Calculated properties

## BiSn₂Te [R-3m, rhombohedral]
DFT (PBEsol) results
magnetization M: 0.00 μ_B/atom

## Ti₂O₃ [C2/c, monoclinic]
r2SCAN+U results
remark: the magnetic order is undecided
magnetization M: 0.00 μ_B/atom

## Sb₂O₃ [P-3m1, trigonal]
r2SCAN+rVV10 results
magnetization M: 0.00 μ_B/atom

## Bi₄Au₇CoSb₁₂ [R-3, rhombohedral]
DFT (r2SCAN) results
remark: the magnetic order is undecided
magnetization M: 0.00 μ_B/atom

## Ga₃In₅Cd₄S₁₆ [R-3m, rhombohedral]
DFT (r2SCAN) results
magnetization M: 0.00 μ_B/atom

## In₃Zn₇Au₁₅Mg₃ [R3, rhombohedral]
DFT (r2SCAN) results
magnetization M: 0.00 μ_B/atom

## Al₂Be₁₁Si₁₁P₂₄ [C2, monoclinic]
LAK results
magnetization M: 0.00 μ_B/atom

## BeOsSi [P3₁12, trigonal]
DFT (r2SCAN) results
magnetization M: 0.00 μ_B/atom

## Nb₆Zr₂₀CaN₂₇ [R-3m, rhombohedral]
DFT (r2SCAN) results
magnetization M: 0.00 μ_B/atom

## AlW₂ScB₄ [P6₃/mmc, hexagonal]
DFT (r2SCAN) results
magnetization M: 0.00 μ_B/atom

## Ga₃ZnHgAs₃Se₂ [C2, monoclinic]
r2SCAN+rVV10 results
magnetization M: 0.00 μ_B/atom

## Pd₃Cs₆C₄ [R-3, rhombohedral]
DFT (r2SCAN) results
magnetization M: 0.00 μ_B/atom

## La₂KTe₃ [P-3m1, trigonal]
DFT (r2SCAN) results
magnetization M: 0.00 μ_B/atom

## Mo₂Zn₂MgO₉ [P2₁/m, monoclinic]
DFT (r2SCAN) results
magnetization M: 0.00 μ_B/atom

## Na2MgGeTe4 [I-42m]
r2SCAN+rVV10 results
magnetization M: 0.00 μ_B/atom

## AlTlCl₆ [P2₁2₁2, orthorhombic]
r2SCAN+rVV10 results
magnetization M: 0.00 μ_B/atom

## Cu₂Zr₂Mg [P4/mbm, tetragonal]
DFT (r2SCAN) results
remark: the magnetic order is undecided
magnetization M: 0.00 μ_B/atom

## Co₄ScB₄ [P4₂/nmc, tetragonal]
DFT (r2SCAN) results
magnetization M: 0.00 μ_B/atom

## SbTeSe [P-1, triclinic]
r2SCAN+D4 results
magnetization M: 0.00 μ_B/atom

## Ti15Sn4WO40 [P1]
r2SCANh results
magnetization M: 0.00 μ_B/atom

## TaHfLaO₆ [P2₁2₁2₁, orthorhombic]
hybrid DFT (HSE06) results
magnetization M: 0.00 μ_B/atom

## AlHg₂Pt₅Si₇ [R3m, rhombohedral]
DFT (r2SCAN) results
magnetization M: 0.00 μ_B/atom

## Cs2MnSe2 [P2/m]
r2SCAN+rVV10 results
magnetization M: 0.00 μ_B/atom

## Al₂ZnCuGeAs₃S₂ [C222, orthorhombic]
DFT (r2SCAN) results
magnetization M: 0.00 μ_B/atom